Calculated properties

crystal & symmetry & system & theory & remark & result \\
\hline
m-hafnium oxide & - & (Vac$_{\mathrm{O}}$ + Ba$_{\mathrm{Hf}}$) complex, O site with Hf coordination number 3 and average bond distance 2.08 Å, supercell moment 0 μB for charge +2, 1 μB for charge +1 & r²SCAN & one charge is never the lowest (negative U); one vibration describes it poorly; the host also self-traps holes; from an extrapolated curve; such barriers missed their lab check, and real ones can be far lower & classical capture barrier from the configuration-coordinate curves (hole capture at charge +1) 0.77 eV; Marcus capture barrier (hole capture at charge +1) 0.85 eV \\
beta-gallium oxide & - & (Vac$_{\mathrm{O}}$ + Zr$_{\mathrm{Ga}}$) complex, mean bond lengths 2.00 Å to the 6 O neighbours of the Ga site and 1.87 Å to the 3 Ga neighbours of the O site, net magnetization 0 μB at charge +1 and 1 μB at charge 0 & r²SCAN & the pair isn't bound at some charges; one charge would lose its carrier to a band; the host also self-traps holes; such barriers missed their lab check, and real ones can be far lower & classical capture barrier from the configuration-coordinate curves (hole capture at charge 0) 1.24 eV \\
4H-silicon carbide & P6$_{3}$mc & (Si$_{\mathrm{C}}$ + Al$_{\mathrm{Si}}$) complex, on the quasi-cubic site of C and the quasi-cubic site of Si, net spin 1 μB at charge 0 and 0 μB at charge -1 & HSE06 & the pair isn't bound at some charges; such barriers missed their lab check, and real ones can be far lower & classical capture barrier from the configuration-coordinate curves (electron capture at charge 0) 0.91 eV; Marcus capture barrier (electron capture at charge 0) 0.96 eV; classical capture barrier from the configuration-coordinate curves (hole capture at charge -1) 0.88 eV; Marcus capture barrier (hole capture at charge -1) 0.61 eV \\
ordered Hf$_{0.5}$Zr$_{0.5}$O$_{2}$ & Pc & (Vac$_{\mathrm{O}}$ + Si$_{\mathrm{Hf}}$) complex, O position, neighbour shell 2 Hf + 1 Zr averaging 2.11 Å, spin moment 1 μB at q = +1, 0 μB at q = 0, metastable at q = +1 & HSE06 & it has rearranged away from the named sites; one charge is never the lowest (negative U); such barriers missed their lab check, and real ones can be far lower & classical capture barrier from the configuration-coordinate curves (electron capture at charge +1) 0.39 eV; Marcus capture barrier (electron capture at charge +1) 0.35 eV \\